Simulation summary

## monoclinic tungsten dioxide (P2₁/c, no. 14)
PBE results
density: 11.73 g/cm³
mean distance to the nearest neighbour: 2.038 Å
lattice constant a: 4.846 Å
lattice constant b: 4.560 Å
lattice constant c: 5.743 Å
β of the conventional cell: 105.5 °
measured: density = 11.05 g/cm³, a = 4.86, c = 2.77 Å (distorted rutile, rutile-type subcell of distorted structure, on the paper's own axes)

## trigonal ordered W₀.₅Mo₀.₅TeS (P3m1, no. 156)
rVV10 results
density: 7.510 g/cm³
mean distance to the nearest neighbour: 2.560 Å
lattice constant a: 3.400 Å
lattice constant c: 13.23 Å
mean distance from Te to its 3 nearest neighbours: 2.756 Å
mean distance from S to its 3 nearest neighbours: 2.462 Å

## triclinic GeO₆SiSn (P1, no. 1)
PBE results
density: 3.823 g/cm³
mean distance to the nearest neighbour: 1.715 Å
lattice constant a: 4.997 Å
lattice constant b: 5.280 Å
lattice constant c: 5.847 Å
mean distance from Si to its 4 nearest neighbours: 1.642 Å

## cubic Ag₆AsO₈P (P23, no. 195)
PBEsol results
density: 6.662 g/cm³
mean distance to the nearest neighbour: 1.893 Å
lattice constant a: 6.033 Å

## rhombohedral ordered La₂Hf₀.₅Zr₁.₅O₇ (R-3m, no. 166)
PBE results
density: 6.403 g/cm³
mean distance to the nearest neighbour: 2.175 Å
lattice constant a: 7.672 Å
lattice constant c: 18.80 Å
mean distance from Zr to its 6 nearest neighbours: 2.115 Å
mean distance from Hf to its 6 nearest neighbours: 2.104 Å

## GeSn5N8 (Pm)
PBEsol results
density: 5.910 g/cm³
mean distance to the nearest neighbour: 1.978 Å
lattice constant a: 8.563 Å
lattice constant b: 3.370 Å
lattice constant c: 8.679 Å
β of the conventional cell: 119.2 °

## cubic Co₄Fe₄Mn₃Si₄V (P-43m, no. 215)
PBE results
density: 7.389 g/cm³
mean distance to the nearest neighbour: 2.414 Å
lattice constant a: 5.614 Å
mean distance from V to its 8 nearest neighbours: 2.417 Å
mean distance from Mn to its 8 nearest neighbours: 2.435 Å

## monoclinic ordered BiSbS₀.₅Te₀.₅Se₂ (Cm, no. 8)
PBE+D3(BJ) results
density: 6.790 g/cm³
mean distance to the nearest neighbour: 2.861 Å
lattice constant a: 19.27 Å
lattice constant b: 4.094 Å
lattice constant c: 7.093 Å
β of the conventional cell: 96.52 °